DFT (r2SCAN) gives YFeGa (space group No. 12) a magnetisation of 0.36 T and a spin polarisation at Fermi level of -24 %. r²SCAN+U gives Sr2CaMnO6 (space group No. 6) a magnetisation of 0.087 T and a spin polarisation at Fermi level of -100 %. r²SCAN+U predicts that K2UI2Cl4 (space group No. 12) has a magnetisation of 0.069 T. DFT (r2SCAN) predicts that Cu2MgCr4S8 (space group No. 166) has a magnetisation of 0.55 T. DFT (r2SCAN) predicts that Sc3CoNi2 (space group P4/mmm) has a magnetisation of 0.11 T and a spin polarisation at Fermi level of 18 %. DFT (r2SCAN) gives UGeH (space group No. 63) a magnetisation of 0.71 T and a spin polarisation at Fermi level of 50 %. DFT (r2SCAN) gives Zr2Ni5Rh (space group No. 55) a magnetisation of 0.031 T and a spin polarisation at Fermi level of -40 %. DFT (r2SCAN) predicts that CoPt (space group No. 51) has a magnetisation of 1.12 T and a spin polarisation at Fermi level of -61 %. In experiments on CoPt (L1_0, P4/mmm), the saturation magnetisation is 1 T (298 K). DFT (r2SCAN) predicts that Y5Ru2Pt (space group No. 140) has a magnetisation of 0.032 T and a spin polarisation at Fermi level of -4 %. DFT (r2SCAN) gives In2CrPuO8 (space group No. 65) a magnetisation of 0.32 T. r²SCAN+U predicts that BaMn2O(PO4)2 (space group No. 5) has a magnetisation of 0.50 T. DFT (r2SCAN) gives Zr2MnFe3 (space group R-3m) a magnetisation of 0.91 T and a spin polarisation at Fermi level of 14 %. DFT (r2SCAN) gives Ti3Ir2CuGaAl2 (space group No. 38) a magnetisation of 0.007 T and a spin polarisation at Fermi level of -26 %. DFT (r2SCAN) gives NaYbMo2O8 (space group I-4) a magnetisation of 0.079 T. DFT (r2SCAN) gives LiCeHf2N4 (space group No. 63) a magnetisation of 0.094 T and a spin polarisation at Fermi level of 74 %. DFT (r2SCAN) gives KZn3(CO3)4 (space group No. 155) a magnetisation of 0.054 T and a spin polarisation at Fermi level of -98 %. DFT (r2SCAN) gives Ca3NbO6 (space group No. 148) a magnetisation of 0.081 T and a spin polarisation at Fermi level of -100 %. DFT (r2SCAN) predicts that CeAlGeO (space group P4/nmm) has a magnetisation of 0.15 T and a spin polarisation at Fermi level of 77 %. DFT (r2SCAN) gives Zr2Cu3Zn (space group No. 194) a magnetisation of 0.26 T and a spin polarisation at Fermi level of 28 %. DFT (r2SCAN) predicts that Co4MnS8 (space group No. 12) has a magnetisation of 0.19 T and a spin polarisation at Fermi level of 26 %. DFT (r2SCAN) gives YCoZn (space group No. 38) a magnetisation of 0.020 T and a spin polarisation at Fermi level of -18 %. r²SCAN+rVV10 gives Li2SrNpBr8 (space group P-1) a magnetisation of 0.092 T. DFT (r2SCAN) predicts that Ni6ZnIn (space group No. 123) has a magnetisation of 0.29 T and a spin polarisation at Fermi level of -61 %. DFT (r2SCAN) gives MgNi3Si2 (space group No. 191) a magnetisation of 0.034 T and a spin polarisation at Fermi level of -19 %.